Computed values

ZnSiO3 [R32]; SevenNet-0 (machine-learned potential); lowest optical phonon at the zone centre (negative if imaginary) 72.97 cm⁻¹